Computed values

Compound & Space group & Case & Functional & Remark & Result \\
\hline
monoclinic SrO2 & C2/c, No. 15 & electrons as charge carriers & HSE06 + SOC & - & thermoelectric power at 300 K and a carrier density of 1e+18 cm⁻³ -579 uV/K; thermoelectric power at 300 K and a carrier density of 1e+19 cm⁻³ -381 uV/K; thermoelectric power at 300 K and a carrier density of 1e+20 cm⁻³ -188 uV/K; thermoelectric power at 300 K and a carrier density of 1e+21 cm⁻³ -50 uV/K \\
PbCdOCl2 & P21/c & at 300 K & r²SCAN & - & phonon thermal conductivity along the a axis 0.73 W/(m K); lattice thermal conductivity along the b axis 0.64 W/(m K); κ_lat (c axis) 1.3 W/(m K) \\
cubic BaSrAuSb & F-43m, No. 216 & hole-type charge carriers & r2SCAN + SOC & The undoped crystal's own electrons and holes change the coefficient by 10 μV/K or more up to 10¹⁹ per cm³ at 900 K, and the second set's often at heavier doping and lower temperature too. Those values hang on the gap, and on giving electrons and holes the same relaxation time. r2SCAN usually makes a gap too narrow. HSE06 gives these bands a gap of 0.85 eV & thermoelectric power at 900 K and a carrier density of 1e+18 cm⁻³ 139 uV/K; thermoelectric power at 900 K and a carrier density of 1e+19 cm⁻³ 468 uV/K; thermoelectric power at 900 K and a carrier density of 1e+20 cm⁻³ 306 uV/K; thermoelectric power at 900 K and a carrier density of 1e+21 cm⁻³ 132 uV/K \\
tetragonal Ti2NiRuSb2 & I-42d, No. 122 & hole-type charge carriers & HSE06 + SOC & - & largest ratio of power factor to scattering time at 300 K 15 ×10¹⁰ W/(m K² s); largest ratio of power factor to scattering time at 600 K 48 ×10¹⁰ W/(m K² s); largest ratio of power factor to scattering time at 900 K 74 ×10¹⁰ W/(m K² s) \\
orthorhombic ZnNiSnO4 & Imma, No. 74 & evaluated at temperature T = 600 K & r2SCAN+U & - & phonon thermal conductivity along the a axis 9.7 W/(m K); lattice thermal conductivity along the b axis 13 W/(m K); κ_lat (c axis) 10 W/(m K) \\
rhombohedral Sb2(PO4)3 & R-3, No. 148 & - & r²SCAN & - & avg. on-site spring constant k of Sb 470 N/m; avg. on-site spring constant k of P 978 N/m; avg. on-site spring constant k of O 341 N/m \\
Ba(N3)2 & P21/m & - & r²SCAN & - & electron polaron coupling constant α 5.28; electron polaron binding energy 176 meV; dimensionless Fröhlich hole–phonon coupling constant 9.65; average longitudinal optical (LO) phonon energy 31 meV \\
Ca2MgBiSb & Cmc21 & - & r2SCAN+rVV10 and r2SCAN & - & electron polaron coupling constant α 0.764; electron polaron binding energy 15 meV; polaron-renormalized electron effective mass 0.36 m_e; dimensionless Fröhlich hole–phonon coupling constant 0.593; binding energy of the hole polaron 13 meV; effective mass of the hole polaron 0.25 m_e \\